Q: What does rev-vdW-DF2 on r²SCAN+rVV10 geometries give for individual Au atom on a free-standing 1H-MoS2 membrane with a defect cut from its upper face by removing one Mo and three S atoms bonded to it (remark: not checked against measurements; leaving the opening costs more)?
A: The barrier to pass through the sheet from its deepest site is 0.69 eV.

Q: What does HSE06 give for interstitial O in amorphous In-Ga-Zn-O with an In:Ga:Zn atomic ratio of 2:3:1 (at a site where it rests at charge 0 as a peroxide ion, with O bonded to Ga at 1.95 Å, In at 2.11 Å, and O bonded to Ga at 2.09 Å, In at 2.17 Å, In at 2.27 Å, Fermi level at the conduction band minimum, against ½O2) (remark: a learned potential made the glass; not checked against measurements, and a related check on crystals missed; one site in one model)?
A: The formation energy (charge 0) is 0.92 eV and the formation energy (charge -2) is -1.43 eV.

Q: What does LDA give for Pca2₁ HfO2 with Gd on 3.12% and Ta on 3.12% of the cation sites (stress-free, one quasi-random Hf30GdTaO64 cell)?
A: The mean static permittivity (at fixed strain) is 21.5, the static permittivity along the long axis a (at fixed strain) is 19.3, the static permittivity along b (at fixed strain) is 23.9 and the static permittivity along the polar axis c (at fixed strain) is 21.3.

Q: What does ωB97M-V//r²SCAN+rVV10 give for HCl(ads) on bare monoclinic-phase HfO2(-111) (coverage 0.76 per nm², reacted: split into Cl (on Hf) and H (on O), 1 Cl-H bond opened) (remark: not checked against measurements)?
A: The reactive adsorption energy from the gas (negative if exothermic) is -2.29 eV.

Task: estimate the optB88-vdW//rev-vdW-DF2 result for Ni(CH3N(CH3)CH2C(CH3)O)(dmap) adsorbed on Al/Ni-terminated NiAl(110) (dmap: 1-dimethylamino-2-propoxide) (remark: the same calculation in rev-vdW-DF2 missed its lab check).
Answer: formation energy (against Ni(s), CH4(g), H2O(g), NH3(g) and H2(g)) 7.06 eV

Task: estimate the ωB97M-V//ωB97X-D3(BJ) result for gaseous Zr(MeCp)2Me(OMe) (name: methoxo(methyl)bis(methylcyclopentadienyl)zirconium) (remark: not checked against measurements; the ion is at best metastable).
Answer: adiabatic electron affinity -0.04 eV and anion vertical detachment energy 0.32 eV

Q: What does PBEsol (partly with r²SCAN force constants) + T-matrix give for substitutional Rh in diamond (carbon) (charge +1) (remark: not checked against measurements; from a small supercell, whose images affect the defect strongly)?
A: The resonant phonon-scattering frequency is 6.0 THz.

Task: estimate the r²SCAN-D4//ωB97X-D3(BJ) result for the gas-phase dissociative ionization e⁻ + Ni(OH)(acac) → Ni(acac)⁺ + OH + 2 e⁻ (acac: acetylacetonato) (remark: not checked against measurements).
Answer: thermochemical threshold energy at 0 K 10.80 eV